DFT results

HSE06 run on monoclinic MgS2O7 [C2] finished: total magnetic moment per atom = 0.0 μ_B/atom